DFT results

formula  symmetry  case  theory  result
Sc2Ge2Te5  P-3m1  (11-20) plane strained biaxially by -0.5%  r2SCAN+rVV10  mean atomic volume 28.4 Å3/atom
In2ClBr  -  two-dimensional crystal  r²SCAN  harmonic mean of the directional hole effective masses 0.699 m_0